Simulation summary

Task: estimate the HSE result for AuLa<sub>2</sub>LiO<sub>2</sub>S<sub>2</sub> (P-4m2, #115).
Answer: E<sub>form</sub> -2.35 eV per atom

Q: What does PET-MAD-S 1.6 (machine-learned potential) give for HgMgSe<sub>2</sub> (R3m, #160)?
A: The E<sub>form</sub> is -0.85 eV per atom.

Task: estimate the PET-MAD-S 1.6 (machine-learned potential) result for ZrHfS<sub>3</sub>Se (Cm, #8) (remark: doubtful: it includes the strain energy of another functional's geometry).
Answer: E<sub>form</sub> -1.76 eV per atom

Task: estimate the OFR2 result for Mo5RuGe2 (P-4m2) (remark: doubtful: it includes the strain energy of another functional's geometry).
Answer: E<sub>form</sub> -0.07 eV per atom

Q: What does GGA-PBEsol give for Ge<sub>5</sub>S<sub>2</sub>Se<sub>2</sub>Te (R3m, #160) (remark: doubtful: it relaxed to a cell whose proportions differ from the given one's by over 8%)?
A: The E<sub>form</sub> is -0.21 eV per atom.

Q: What does r²SCAN give for SnIn<sub>4</sub>Sb<sub>2</sub>Se (Aem2, #39)?
A: The E<sub>form</sub> is -0.26 eV per atom.

Task: estimate the GGA-PBEsol result for Li<sub>2</sub>Ce<sub>2</sub>O<sub>2</sub>TeS (Imma, #74).
Answer: E<sub>form</sub> -2.24 eV per atom

Q: What does r²SCAN give for Co4SSe2Te (C222)?
A: The E<sub>form</sub> is -0.09 eV per atom.

Q: What does OFR2 give for W<sub>2</sub>Sc<sub>2</sub>BC<sub>2</sub> (P1, #1) (remark: doubtful: it includes the strain energy of another functional's geometry)?
A: The E<sub>form</sub> is -0.42 eV per atom.

Task: estimate the PET-OMat-S (machine-learned potential) result for Pt2TaTe6 (C2/m) (remark: doubtful: it includes the strain energy of another functional's geometry).
Answer: E<sub>form</sub> -0.28 eV per atom

Task: estimate the r²SCAN result for Ga<sub>2</sub>In<sub>4</sub>N<sub>3</sub>As<sub>3</sub> (P3m1, #156).
Answer: E<sub>form</sub> -0.02 eV per atom

Q: What does PET-MAD-S 1.6 (machine-learned potential) give for AlCu<sub>4</sub>Mg<sub>3</sub> (I4/mmm, #139)?
A: The E<sub>form</sub> is -0.14 eV per atom.

Task: estimate the GGA-PBEsol result for L12-ordered PtFe<sub>3</sub>.
Answer: E<sub>form</sub> -0.04 eV per atom

Task: estimate the optB86b-vdW result for ZnAu<sub>3</sub> (Immm, #71).
Answer: E<sub>form</sub> -0.13 eV per atom

Task: estimate the GGA-PBEsol result for PdCo<sub>2</sub>Mn (P3m1, #156).
Answer: E<sub>form</sub> 0.17 eV per atom

Q: What does RPA@r²SCAN give for CsPH (C2/m, #12)?
A: The E<sub>form</sub> is -0.40 eV per atom.

Task: estimate the HSE result for GaInLa<sub>4</sub>N<sub>2</sub> (P-6m2, #187).
Answer: E<sub>form</sub> -0.83 eV per atom

Task: estimate the GGA-PBEsol result for AlScGe (Cmcm, #63).
Answer: E<sub>form</sub> -0.65 eV per atom

Q: What does PET-MAD-S 1.6 (machine-learned potential) give for Cs2PtF5 (P4/mmm)?
A: The E<sub>form</sub> is -2.35 eV per atom.

Task: estimate the SG4 result for GaAgAu<sub>4</sub> (Cmmm, #65).
Answer: E<sub>form</sub> -0.08 eV per atom

Task: estimate the r²SCAN result for SnNiPt<sub>3</sub>Ag<sub>3</sub> (Amm2, #38).
Answer: E<sub>form</sub> -0.07 eV per atom

Q: What does rev-vdW-DF2 give for AuSrSi<sub>2</sub> (Cmcm, #63) (remark: doubtful: it includes the strain energy of another functional's geometry)?
A: The E<sub>form</sub> is -0.47 eV per atom.

Task: estimate the MACE-MPA-0 (machine-learned potential) result for HgSnPb<sub>2</sub>Se<sub>4</sub> (P2/m, #10).
Answer: E<sub>form</sub> -0.40 eV per atom

Q: What does SG4 give for SnInLaCa (Amm2, #38)?
A: The E<sub>form</sub> is -0.66 eV per atom.

Q: What does rev-vdW-DF2 give for Pt<sub>2</sub>VS<sub>6</sub> (P-3m1, #164)?
A: The E<sub>form</sub> is -0.62 eV per atom.

Task: estimate the r²SCAN result for La<sub>2</sub>Cs<sub>2</sub>OSe<sub>3</sub> (P3m1, #156).
Answer: E<sub>form</sub> -2.19 eV per atom

Task: estimate the GGA-PBEsol result for InAu<sub>4</sub>Ba<sub>2</sub>Si<sub>3</sub> (P-4m2, #115).
Answer: E<sub>form</sub> -0.52 eV per atom

Task: estimate the GGA-PBEsol result for Ni<sub>2</sub>PdTiGe<sub>2</sub> (P4mm, #99).
Answer: E<sub>form</sub> -0.51 eV per atom

Task: estimate the r²SCAN result for NiGd<sub>2</sub>BaO<sub>5</sub> (Immm, #71) (remark: doubtful: it includes the strain energy of another functional's geometry).
Answer: E<sub>form</sub> -3.01 eV per atom

Q: What does PET-OMat-S (machine-learned potential) give for Ga<sub>2</sub>Al<sub>2</sub>InSb<sub>5</sub> (P1, #1)?
A: The E<sub>form</sub> is -0.13 eV per atom.

Task: estimate the LDA result for Al<sub>2</sub>SeS (R3m, #160).
Answer: E<sub>form</sub> -0.81 eV per atom

Task: estimate the PET-MAD-S 1.6+D3(BJ) (machine-learned potential) result for MgZn6Te7 (R3m).
Answer: E<sub>form</sub> -0.63 eV per atom